Simulation summary

Crystal, Symmetry, System, experiment, Theory, Remark, Result
CdSiAs2, Pmn21, -, "CdSiAs2 (chalcopyrite, I-42d): density 5.117 g/cm³ (X-ray)", DFT-PBEsol, -, calculated density 5.002 g/cc; mean distance to the closest neighbouring atom 2.390 angstrom
FePO, P2_1/c, -, -, DFT-PBEsol, -, net spin moment 0.33 μ_B/atom
SrSnF6, R-3m, -, -, DFT (r2SCAN), -, direction-averaged hole mass mh (harmonic mean) 2.719 m_0
Ta3Cr2Mo4, P-3m1, +0.75% uniaxial strain along [1-100], -, hybrid DFT (HSE06), -, V/N 15.3 A^3/atom
Rb2NiCl5, I4mm, -, -, DFT (LDA), -, net spin moment 0.12 μ_B/atom
La3NiO, Pm-3m, -, -, DFT (r2SCAN), -, "near-Fermi-level density of states (DOS, window half-width ≈ 0.2 eV) 1.277 states/eV per atom"
Ru2CoAl, P4/mmm, -, -, PET-OMat-S (machine-learned potential), -, ΔEf -0.17 eV/atom
MgMnIrPt, F-43m, -, -, PBEsol+DMFT, not the ground state, theoretical Eg 0.00 eV
Sc2Pd4ZnIn, C2/m, C2/m order, -, DFT (r2SCAN), -, V/N 16.7 A^3/atom
Zr4Fe2Pt2SbAs3, C2, -, -, DFT (r2SCAN), -, V/N 18.6 A^3/atom
Cd2Hg2Zn4SeS7, Pm, -, -, hybrid DFT (HSE06), -, theoretical Eg 1.73 eV
Nb3Mo2Cu, P4/mmm, -, -, hybrid DFT (HSE06), -, ΔEf -0.02 eV/atom